First-principles data

GaAl2N2Sb (P21) / HSE06 hybrid DFT / calculated energy band gap: 1.17 eV
SnZnHg4Se4Te2 (Cm, No. 8), at 4 GPa / HSE06 hybrid DFT / calculated energy band gap: 0.50 eV
ordered Hg0.75Zn0.25Te (R3m, No. 160) / HISS / calculated energy band gap: 0.64 eV
ScIrGa (P-6m2) / HSE06 hybrid DFT / calculated energy band gap: 0.00 eV
K2PtAs2 (Cmcm, No. 63) / B1WC / calculated energy band gap: 1.37 eV
KIF2 (P63/mmc, No. 194) / HSE06 hybrid DFT / calculated energy band gap: 3.06 eV
AgInSnTe3Se (P1) / PBE0-1/3 / calculated energy band gap: 2.61 eV
AgY4Ga3 (P4/mmm, No. 123) / MGGAC / calculated energy band gap: 0.00 eV
CsNaMg2As2 (P4mm, No. 99) / DD-RSH-CAM / calculated energy band gap: 1.67 eV
ThTlInF6 (P-6, No. 174) / LAK / calculated energy band gap: 2.69 eV
K2HgSiSe4 (I-42m), -2.4% uniaxial strain along [001] / HSE06 hybrid DFT / calculated energy band gap: 2.78 eV
Ba2OsO6 (P-3m1, No. 164) / HSE06 hybrid DFT / calculated energy band gap: 2.22 eV
MgLa2 (Cmcm, No. 63), +1% biaxial strain in the (001) plane, other dimensions held / HSE06 hybrid DFT / calculated energy band gap: 0.00 eV
MgSrCu2 (P63/mmc, No. 194), on the lattice of MgLaCu2 / AM05+SOC / calculated energy band gap: 0.00 eV
Cd3SnTe4 (R-3m), on the lattice of Pb3SnTe4 / DFT (PBEsol) / calculated energy band gap: 0.00 eV
CdAlAsSe (R3m, No. 160) / DFT (PBEsol) / calculated energy band gap: 0.99 eV